Computed values

With r²SCAN + a Boltzmann size-effect model, we obtain for alpha-moly disilicide (I4/mmm, No. 139) ((100) surface orientation, in-plane transport direction orthogonal to [010], no grain boundaries, purely diffuse surface scattering) (remark: not checked against measurements; its bulk resistivity comes from a calculation that missed its lab check) an electrical resistivity as a 5 nm thin film at 295 K of 21.1 μΩ·cm, an electrical resistivity as a 10 nm thin film at 295 K of 18.0 μΩ·cm and an electrical resistivity as a 20 nm thin film at 295 K of 15.7 μΩ·cm.
With r²SCAN + a Boltzmann size-effect model, we obtain for hexagonal Laves phase ScOs2 (monocrystalline, zero surface specularity, mean over crystallographic orientations) (remark: not checked against measurements; its bulk resistivity comes from a calculation that missed its lab check; the mean free path is too short for Boltzmann transport to be reliable) an electrical resistivity as a 5 nm thin film at 295 K of 95.9 μΩ·cm, an electrical resistivity as a 10 nm thin film at 295 K of 88.3 μΩ·cm, an electrical resistivity as a 20 nm thin film at 295 K of 84.8 μΩ·cm and an electrical resistivity as a 50 nm thin film at 295 K of 82.8 μΩ·cm.
Calculations on tin monophosphide (I4mm, No. 107) ((110) surface orientation, in-plane transport direction orthogonal to [1-11], no grain boundaries, purely diffuse surface scattering) with r²SCAN + a Boltzmann size-effect model (remark: not checked against measurements; its bulk resistivity comes from a calculation that missed its lab check) yield an electrical resistivity as a 5 nm thin film at 295 K of 58.9 μΩ·cm, an electrical resistivity as a 10 nm thin film at 295 K of 45.0 μΩ·cm and an electrical resistivity as a 20 nm thin film at 295 K of 36.2 μΩ·cm.
Calculations on YNi2Si2 (I4/mmm) (averaged over orientations, single crystal with fully diffuse surfaces) with r²SCAN + a Boltzmann size-effect model (remark: not checked against measurements; its bulk resistivity comes from a calculation that missed its lab check) yield an electrical resistivity as a 5 nm thin film at 295 K of 29.1 μΩ·cm, an electrical resistivity as a 10 nm thin film at 295 K of 23.5 μΩ·cm, an electrical resistivity as a 20 nm thin film at 295 K of 20.6 μΩ·cm and an electrical resistivity as a 50 nm thin film at 295 K of 18.8 μΩ·cm.
With r²SCAN + a Boltzmann size-effect model, we obtain for CuAuSn (I4/mmm, No. 139) ((111) surface orientation, in-plane transport direction orthogonal to [1-10], no grain boundaries, purely diffuse surface scattering) (remark: not checked against measurements; its bulk resistivity comes from a calculation that missed its lab check) an electrical resistivity as a 5 nm thin film at 295 K of 29.8 μΩ·cm, an electrical resistivity as a 10 nm thin film at 295 K of 22.6 μΩ·cm and an electrical resistivity as a 20 nm thin film at 295 K of 18.9 μΩ·cm.
With r²SCAN + a Boltzmann size-effect model, we obtain for ε1-tricopper germanide (Pmmn, No. 59) (top surface (001), transport along [100], monocrystalline, completely diffuse boundary scattering, cell chosen with a < b) (remark: not checked against measurements; its bulk resistivity comes from a calculation that missed its lab check) an electrical resistivity as a 5 nm thin film at 295 K of 12.4 μΩ·cm, an electrical resistivity as a 10 nm thin film at 295 K of 9.41 μΩ·cm and an electrical resistivity as a 20 nm thin film at 295 K of 7.74 μΩ·cm.
With PBEsol + a Boltzmann size-effect model, we obtain for hexagonal WC (P-6m2) (averaged over orientations, single crystal with fully diffuse surfaces) (remark: not checked against measurements; its bulk resistivity comes from a calculation that missed its lab check) an electrical resistivity as a 5 nm thin film at 295 K of 33.5 μΩ·cm, an electrical resistivity as a 10 nm thin film at 295 K of 23.0 μΩ·cm, an electrical resistivity as a 20 nm thin film at 295 K of 17.1 μΩ·cm and an electrical resistivity as a 50 nm thin film at 295 K of 13.2 μΩ·cm.
Calculations on CaF2-type cobalt disilicide ((001) surface orientation, in-plane transport direction orthogonal to [110], no grain boundaries, purely diffuse surface scattering) with r²SCAN + a Boltzmann size-effect model (remark: not checked against measurements; its bulk resistivity comes from a calculation that missed its lab check) yield an electrical resistivity as a 5 nm thin film at 295 K of 17.0 μΩ·cm, an electrical resistivity as a 10 nm thin film at 295 K of 13.0 μΩ·cm and an electrical resistivity as a 20 nm thin film at 295 K of 10.9 μΩ·cm.
With RPBE + a Boltzmann size-effect model, we obtain for D022 HfGa3 (I4/mmm) (averaged over orientations, single crystal with fully diffuse surfaces) (remark: not checked against measurements; its bulk resistivity comes from a calculation that missed its lab check) an electrical resistivity as a 5 nm thin film at 295 K of 27.0 μΩ·cm, an electrical resistivity as a 10 nm thin film at 295 K of 20.1 μΩ·cm, an electrical resistivity as a 20 nm thin film at 295 K of 16.4 μΩ·cm and an electrical resistivity as a 50 nm thin film at 295 K of 14.2 μΩ·cm.
With r²SCAN + a Boltzmann size-effect model, we obtain for Heusler Au2ScAl ((001) surface orientation, in-plane transport direction orthogonal to [110], no grain boundaries, purely diffuse surface scattering) (remark: not checked against measurements; its bulk resistivity comes from a calculation that missed its lab check; the phonons aren't converged; the lattice has imaginary phonons at 295 K in one or more functionals) an electrical resistivity as a 5 nm thin film at 295 K of 50.0 μΩ·cm, an electrical resistivity as a 10 nm thin film at 295 K of 46.0 μΩ·cm and an electrical resistivity as a 20 nm thin film at 295 K of 44.2 μΩ·cm.
With PBEsol + a Boltzmann size-effect model, we obtain for D019 MoIr3 (monocrystalline, zero surface specularity, mean over crystallographic orientations) (remark: not checked against measurements; its bulk resistivity comes from a calculation that missed its lab check) an electrical resistivity as a 5 nm thin film at 295 K of 22.9 μΩ·cm, an electrical resistivity as a 10 nm thin film at 295 K of 18.2 μΩ·cm, an electrical resistivity as a 20 nm thin film at 295 K of 15.7 μΩ·cm and an electrical resistivity as a 50 nm thin film at 295 K of 14.3 μΩ·cm.
With r²SCAN + a Boltzmann size-effect model, we obtain for C54 titanium disilicide (Fddd, No. 70) ((001)-oriented top face, current direction [110], single-crystalline, specularity p = 0, setting with a < b < c) (remark: not checked against measurements; its bulk resistivity comes from a calculation that missed its lab check) an electrical resistivity as a 5 nm thin film at 295 K of 17.6 μΩ·cm, an electrical resistivity as a 10 nm thin film at 295 K of 14.4 μΩ·cm and an electrical resistivity as a 20 nm thin film at 295 K of 12.7 μΩ·cm.